Computed values

the Sr-Mg-In compound SrMg3In2 (C2/m) was studied in r²SCAN, where its C11 equals 50.9 GPa, its C12 equals 29.5 GPa, its C13 equals 27.1 GPa, its C22 equals 62.9 GPa, its C23 equals 23.7 GPa and its C33 equals 57.4 GPa.
Within r2SCAN+U, brownmillerite Sr2MnGaO5 is found to have a C44 of 67.4 GPa, a C55 of 66.6 GPa and a C66 of 71.2 GPa.
Within r²SCAN, La3Ir2Pd2Si4 (Immm) is found to have a C44 of 55.4 GPa, a C55 of 50.2 GPa and a C66 of 73.5 GPa.
Within r²SCAN, the copper nickel sulfide Cu3NiS4 (I-42m) is found to have a C11 of 107 GPa, a C12 of 79.9 GPa, a C13 of 80.6 GPa, a C33 of 101 GPa, a C44 of 28.4 GPa and a C66 of 26.2 GPa.